InCl (indium(I) chloride), (001) film, thickness of about 9 Å, with substitution of the outermost In by Ag by PBEsol → electron affinity χ 4.00 eV
SSeW (P$\bar{3}$m1), sheet, 1L by rSCAN (remark: doubtful) → electron affinity χ 4.10 eV
PbSe (lead(II) selenide), (110) film, thickness of about 13 Å, with substitution of the outermost Pb by Cd by rev-vdW-DF2 → electron affinity χ 5.10 eV
SnO$_2$ (stannic oxide) (P3$_2$21), (0001) surface, film thickness 8.5 Å by HSE06@PBE → electron affinity χ 5.62 eV [observed: SnO2 (P42/mnm): electron affinity 4.8 eV]
HfGeTe4 (Cmc21), (110) surface, 11.5 Å film by HSE06@PBE → electron affinity χ 4.10 eV
Cu$_2$IN(1 0 0) surface (C2), film thickness 4.7 Å by PBEsol → electron affinity χ 5.03 eV
HfSiO4 (F-43m), (110) surface, 5.8 Å film by PBE0@PBE → electron affinity χ 3.58 eV
Ta$_2$O$_5$ (tantalum(V) oxide) (C2/m), (0 0 1) surface, film thickness 3.4 Å by HSE06@PBE → electron affinity χ 3.62 eV [observed: Ta2O5 (phase not stated): electron affinity 3.3 eV]
BiScSeTe2, sheet by PBE → electron affinity χ 4.64 eV
GaAlO3 (R3c), (11-20) surface, 9.8 Å film by r2SCAN → electron affinity χ 4.54 eV
Ga2BAs3 (Imm2), (100) surface, 3.8 Å film by PBE → electron affinity χ 3.80 eV
PbHfO$_3$ (lead hafnate) (Pnma), (0 0 1) surface, film thickness 5.8 Å by PBEsol → electron affinity χ 1.91 eV